tetragonal Zr2AlSi2 [P4/mbm] by r²SCAN => E_f -0.7 eV per atom
La2(CN2)3 [C2/m] by the study of doping limits (r2SCAN, against HSE06's band edges) => p-type pinning energy relative to the VBM 1.72 eV, E_CBM − E_pin for n-type doping -0.14 eV
tetragonal SrAcAlTiO6 [P4/nmm], (210) surface by r²SCAN => surface formation energy 1.5 J/m²
triclinic Cs8Fe8SnGe15O48 [P1] by r2SCAN+U => computed minimum direct band gap 3.40 eV, computed energy gap including spin-orbit interaction 3.39 eV
orthorhombic Mo2O3 (dimolybdenum trioxide) [Pbca] by r2SCAN+U => computed minimum direct band gap 3.39 eV
cubic NaSbSe2 [Fd-3m] by r2SCAN+rVV10 => cell volume per atom 25 Å3/atom
tetragonal Ca2PbSnTe4 [P4/mmm], (001) surface by r2SCAN+rVV10 => surface formation energy 0.4 J/m²
triclinic ZrZnGa22As24 [P1], (1-13) surface by r²SCAN => r²SCAN adsorption energy E_ads of molecularly adsorbed H2 -0.33 eV